With collision-limit rate theory on PBE0-D3(BJ)//ωB97X-D3(BJ), we obtain for the bimolecular gas-phase exchange NiCl2 + BH3 → NiHCl + BH2Cl (remark: not checked against measurements; no saddle was found, and the real rate may be far lower; the pair may be trapped as a complex) a log10 rate constant (upper bound, cm3 molecule-1 s-1, 100 °C, high-P limit) of -13.8, a log10 rate constant (upper bound, cm3 molecule-1 s-1, 200 °C, high-P limit) of -12.4, a log10 rate constant (upper bound, cm3 molecule-1 s-1, 300 °C, high-P limit) of -11.5 and a log10 rate constant (upper bound, cm3 molecule-1 s-1, 400 °C, high-P limit) of -10.8.

With RPBE//r2SCAN+rVV10, we obtain for the reaction OH* + MeSO3H → O3SMe* + H2O (surface group's replacement) on m-ZrO2(-111) surface hydroxylated with 4.5 bridge-bonded OH per nm² (1.33 nm² simulation cell) (remark: not checked against measurements) an adsorption energy before reaction (negative if bound) of -0.38 eV.

With ωB97M-V/SMD//B3LYP-D4 with 12 explicit outer waters, we obtain for aqueous [AgI3]²⁻ (trigonal planar, singlet) a total outer-water charge (IAO) of -0.34 e.

With LC-ωPBE-D3(BJ)/SMD//B3LYP-D4 with no outer waters, we obtain for the conversion of aqueous [Co(H2O)6]²⁺ to [Co(C2H3O2)(H2O)5]⁺ by uptake of C2H3O2⁻ and loss of H2O (ligand, in any protonation state: acetate) (remark: the same calculation in ωB97M-V/SMD missed its lab check; the method's mean absolute error on like measurements is 8.8 log units) a log₁₀ K_bind (25 °C) of 7.3.